DFT results

At the r2SCAN molecular dynamics level, a primary Si recoil in Si (Fd-3m) (bonded to 4 Si, 144-atom cell at 0 K, kicked along [-1 -0.48 0.9], 16° from pointing at a bonded neighbour, on a line that passes 0.7 Å from the Si atom 2.3 Å ahead, one trajectory after a recoil of 14.3 eV) (remark: from the last frame, without relaxing) shows a number of surviving Si vacancies of 1, a final count of defect atoms (interstitials + shifted atoms + antisites) of 1, a like-atom replacement count of 0.00 and a final PKA displacement of 0.5 Å.